Cd7SSe5Te in R3m, rhombohedral; r2SCAN meta-GGA; formation energy -0.61 eV/atom
RuTiSr2O6 in Fm-3m, cubic; DFT (PBEsol); formation energy -2.59 eV/atom
Pt5AgSi in P4/mmm; SG4; formation energy -0.28 eV/atom
SnAuAg2 in P4/mmm, tetragonal; rVV10 (remark: doubtful: it includes the strain energy of another functional's geometry); formation energy 0.02 eV/atom
CdPb3S4 in Pmn21, orthorhombic; PET-MAD-S 1.6 (machine-learned potential); formation energy -0.68 eV/atom
TaRbCs2OF5 in I4mm, tetragonal; SCAN+rVV10 (remark: doubtful: it includes the strain energy of another functional's geometry); formation energy -3.03 eV/atom
Ni2PdCo7 in P3m1, trigonal; r2SCAN meta-GGA; formation energy 0.03 eV/atom
AgPt2Ir3 in Cm, monoclinic; DFT-LDA (remark: doubtful: it includes the strain energy of another functional's geometry); formation energy 0.16 eV/atom
Sn2CuSb3 in Cc, monoclinic; PET-OMat-S (machine-learned potential); formation energy 0.03 eV/atom
AlIn3As2Sb2 in P3m1, trigonal; MACE-MPA-0 (machine-learned potential); formation energy -0.17 eV/atom
C56H62Sn2 in P-1; DFT-LDA (remark: doubtful: it includes the strain energy of another functional's geometry); formation energy -0.03 eV/atom
MnMg6As2 in P3, trigonal; mBEEF (remark: doubtful: it includes the strain energy of another functional's geometry); formation energy -0.17 eV/atom
PbAl4Pt in P4/mmm, tetragonal; r2SCAN+SOC; formation energy -0.34 eV/atom
FeZrSi in P4/nmm, tetragonal; optB88-vdW (remark: doubtful: it includes the strain energy of another functional's geometry); formation energy -0.71 eV/atom
Ni4AuAl3 in P4/mmm; MS-B86bl (remark: doubtful: it includes the strain energy of another functional's geometry); formation energy -0.55 eV/atom
IrNiCo in P3m1, trigonal; DFT (PBEsol); formation energy 0.08 eV/atom
Pt7Co in I4/mmm; MACE-MPA-0 (machine-learned potential) (remark: not the ground state); formation energy -0.03 eV/atom
HgCdSeTe in Pmn21; r2SCAN meta-GGA; formation energy -0.44 eV/atom
Al2Ga2AsSb3 in Fmm2, orthorhombic; DFT (PBEsol); formation energy -0.16 eV/atom
BiSr2TlO5 in Immm, orthorhombic; r2SCAN meta-GGA; formation energy -1.93 eV/atom
cubic ZrO2; RPA@r2SCAN; formation energy -3.65 eV/atom; vs experiment: ZrO2 (phase not stated): formation enthalpy = -1096.7 kJ/mol, or -3.7889 eV/atom
Hg2CdO3 in Cmc21; SevenNet-l3i5 (machine-learned potential); formation energy -0.46 eV/atom
CuCaCl6 in R-3, rhombohedral; r2SCAN meta-GGA (remark: doubtful: it includes the strain energy of another functional's geometry); formation energy -1.09 eV/atom
Sn3HgPb2S6 in C2/m, monoclinic; PET-MAD-S 1.6 (machine-learned potential); formation energy -0.48 eV/atom